DFT results

formula & symmetry & system & theory & (3+/2+) triple donor level above the valence band [eV] & (3+/2+) triple donor level below the conduction band [eV] & (2+/0) transition level above the valence band [eV] & (2+/0) transition level below the conduction band [eV] & (0/1-) acceptor level above the valence band [eV] & (0/1-) acceptor level below the conduction band [eV] \\
\hline
dimagnesium carbide & Fm$\bar{3}$m & point defect $\mathrm{Ni_{Mg}}$ & DFT-HSE06 & 0.21 & 1.19 & 0.35 & 1.05 & 0.60 & 0.80 \\